Computed values

At the BEEF-vdW level, neutral vanadium on the Zn site (next to 2 Cu, 2 V and 8 Zn) in tetragonal Zn₆CuV [P4/mmm] (calculated in a cell of 32 atoms) shows a density of electronic states g(E) within roughly 0.4 eV on either side of the Fermi level of 0.478 states/eV per atom.
According to hybrid DFT (HSE06), a neutral missing Ga atom (site 1 of 3) in orthorhombic Ga₃CoY₄ [Pmm2] (calculated in a cell of 32 atoms) has a density of electronic states g(E) within roughly 0.4 eV on either side of the Fermi level of 0.670 states/eV per atom.
According to hybrid DFT (HSE06), monoclinic ScYSe₂ [Cm] has a V/N of 22 Å³/atom.
According to hybrid DFT (HSE06), a neutral missing P atom (next to 3 Hf and 6 Ti) in trigonal TiHfP [P31m] (calculated in a cell of 27 atoms) has a density of electronic states g(E) within roughly 0.4 eV on either side of the Fermi level of 0.359 states/eV per atom.
According to hybrid DFT (HSE06), Cu-site Zn in monoclinic Cd₂Cu₂Ba₂S₅ [C2/m] (1 of 6 replaced) (remark: doubtful: it includes the strain energy of another functional's geometry) has a substitution energy of 0.9 eV.
According to BEEF-vdW, triclinic CoFe₂Ni₃ [P1] has a net magnetic moment μ of 1.5 μB/atom.
At the hybrid DFT (HSE06) level, Pb substituting for Bi (6-fold site) in pilsenite (Bi4Te3) [R-3m] (1 in 16) shows a theoretical energy of the lowest unoccupied state relative to the highest occupied state of 0.000 eV.
At the DFT (r2SCAN) level, a neutral missing Pt atom (site 2 of 3) in monoclinic Cu₇Pt₅ [C2/m] (calculated in a cell of 36 atoms) shows an avg. 1NN radial relaxation around the defect (+ outward, − inward) of -0.055 Å and a maximum host-atom displacement of 0.090 Å.
According to hybrid DFT (HSE06), the (010) surface of In3Ga2P2As3 [Cm] (6.2 Å film) has an E_vac − E_VBM of 5.5 eV.
According to r2SCAN+SOC, a neutral missing Te atom (site 1 of 3) in monoclinic Ti₅Te₈ [C2/m] (26-atom simulation cell, Te-rich chemical potentials) (remark: doubtful: it includes the strain energy of another functional's geometry) has an energy of formation of 3.0 eV.
At the TM level, As substituting for Se (site 9 of 10) in TaTi2Sn2Se10 [P3m1] (1 in 30) shows a density of electronic states g(E) within roughly 0.4 eV on either side of the Fermi level of 0.373 states/eV per atom.
At the DFT (r2SCAN) level, ZnGa2Po4 [I-42m] shows a formation energy of -0.3 eV/atom.